Simulation summary

crystal; case; theory; remark; O 1s binding energy shift in the initial-state approximation, relative to the O mean in the pristine film [eV]; O 1s binding energy shift in the initial-state approximation, relative to the same atom without the defect [eV]
amorphous-phase InGaZnO4; "O atom (bonded to 2 In and 1 Zn; 3.31 Å from the defect) at an O vacancy (charge 0; the missing O was bonded to 2 In and 1 Ga; nearest metals In at 1.4 Å, Ga at 1.7 Å, In at 2.2 Å, Ga at 3.7 Å and Ga at 3.7 Å)"; r2SCAN; "not checked against measurements; a learned potential made the glass; with the core hole its sign may differ"; -0.24; 0.38